DFT results

crystal & space group & case & method & remark & result \\
\hline
CdHgS2 & Pna21 & -1.5% biaxial strain in the (001) plane & PBEsol & doubtful: the gap is so narrow that the bands may be inverted & directional harmonic mean hole mass ⟨1/mh*⟩⁻¹ 0.118 m_e \\
AlSc3Cu2O8 & No. 166 & - & r2SCAN & - & density of states N(E) averaged over approximately EF ± 0.4 eV 0.239 states/eV per atom; spin polarization around the Fermi energy -89.43 %; largest atomic spin magnetic moment 0.699 μB \\
HfTiAu2 & C2/m & +2.4% uniaxial strain along [100] & PBEsol & - & magnetic moment per atom 0.32 μ_B/atom \\
SnY4SbS2 & No. 10 & -1.6% biaxial strain in the (010) plane & AM05 & - & density of states N(E) averaged over approximately EF ± 0.2 eV 0.326 states/eV per atom \\
GaNb4C2As & No. 187 & at 3 GPa & PBEsol & - & cell volume per atom 13.9 A^3/atom \\
SnAlMn & No. 129 & spins up-down-up-down & r2SCAN & - & magnetic moment per atom 0.00 μ_B/atom \\
LiNi5P & No. 123 & +4.5% uniaxial strain along [110] & HSE06 & doubtful: the cells may be in different spin or electronic states, so their differences needn't come from the stated change & cell volume per atom 11.5 A^3/atom \\
PtFe2 & No. 227 & spins parallel & HSEsol & - & magnetic moment per atom 2.07 μ_B/atom \\
RhV3Hf2 & No. 166 & - & r2SCAN & - & cell volume per atom 16.1 A^3/atom \\
SnCd3O & No. 221 & on the lattice of Ca3SnO & PBEsol & - & computed energy gap 0.00 eV \\
Co2Ta2SiGe & No. 6 & on the lattice of Ta2Pt2SiGe & r2SCAN & - & average distance from each atom to its closest neighbor 2.500 angstrom \\
In2CaGe & Fm-3m & - & PBEsol & doubtful: the cell is unstable against strain in DFT & C11 31.13 GPa; C12 50.87 GPa; C44 11.58 GPa \\